Computed values

| Crystal | Symmetry | Case | Functional | Remark | Result |
|---|---|---|---|---|---|
| ordered PtSe₁.₂Te₀.₈ | No. 2 | - | HSE | - | density of states within about 0.4 eV of the Fermi level 0.226 states/eV per atom |
| ordered InSe₀.₇₅S₀.₂₅ | - | Ga substituting for In (Ga_In) (site 1 of 4) in a sheet, dopant: Ga, 6.25% | GGA-PBEsol | doubtful | electron affinity 4.41 eV |
| NbTa₂SiC₄ | No. 156 | P substituting for C (P_C) (next to 1 Nb and 3 Ta), 1/16 substitution | r²SCAN | - | density of states within about 0.4 eV of the Fermi level 0.362 states/eV per atom |
| CuNi2TeO6 | R3 | - | r²SCAN | doubtful: the cells may differ in a second way, such as a distortion that only some of them made, so their differences needn't come from the stated change | density of states within about 0.4 eV of the Fermi level 0.279 states/eV per atom |
| In2GeSTe2 | I4mm | Br substituting for S, 1 in 5 | rMS-RPBEl | doubtful: it includes the strain energy of another functional's geometry | substitution energy -0.16 eV |
| intermetallic Ti₅CrRh₄ | No. 123 | (110)-oriented surface, 6.3 Å thin film | GGA-PBEsol | doubtful | density of states within about 0.2 eV of the Fermi level 1.026 states/eV per atom |
| copper lead fluoride (CuPbF₆) | No. 2 | neutral antisite Pb on the Cu sublattice (Pb_Cu), calculated in a cell of 32 atoms | HSE | doubtful | calculated widest gap near the Fermi level 2.305 eV |
| In2Ga3Al2P7 | R3m | - | r2SCAN+D3(BJ)-ATM | - | calculated widest gap near the Fermi level 1.475 eV; calculated gap between filled and empty levels 1.475 eV |